With r²SCAN, we obtain for Si solute at the bcc W Σ5 (001) twist grain boundary (replacing W at the grain-boundary plane, solute density 1/1.00 nm⁻²) (remark: this method missed its lab check) a dopant or impurity segregation energy, bulk W substitutional site as zero (negative if trapped) of -1.63 eV.